Computed values

Crystal	Symmetry	System	Theory	Remark	Result
Au2Co3Ta2	R-3m	neutral Au vacancy, supercell size: 28 atoms	PBEsol	-	near-Fermi-level density of states (DOS, window half-width ≈ 0.4 eV) 0.810 states/eV per atom; net spin magnetic moment per cell 0.065 μB; largest local spin magnetic moment μ_spin 0.574 μB
GaCsBr4	Pnma	neutral Ga vacancy, supercell size: 24 atoms	PBEsol	-	mean outward displacement of first-shell atoms from the defect site -0.171 Å; maximum host-atom displacement 2.090 Å
ordered Ge0.5Si4.5C	Pmm2	-	PBEsol	-	near-Fermi-level density of states (DOS, window half-width ≈ 0.4 eV) 0.075 states/eV per atom
Al4CuPdCa2(010) surface	Amm2	thickness t = 10.4 Å	HISS	-	near-Fermi-level density of states (DOS, window half-width ≈ 0.2 eV) 0.384 states/eV per atom
In3CuSr	I4mm	-	r²SCAN	-	cell parameter a 4.539 Å; unit-cell parameter c 12.05 Å; mass density 6.630 g/cm3; average nearest-neighbour interatomic distance 2.801 Å; smallest interatomic separation 2.589 Å
Ni4MnY2P3	P-4m2	Fe at the Mn position, 1/4 substitution	HSE06	-	substitution energy E_sub 0.07 eV
Y2SSeH2	P-3m1	-	PET-OMAD-S (machine-learned potential)	without LO-TO splitting	highest phonon wavenumber at q = 0 (without LO–TO splitting) 1162 cm-1
D019 Co3Mo(0001) surface	P63/mmc	thickness t = 8.1 Å	WC	-	net magnetic moment μ 0.33 Bohr magnetons per atom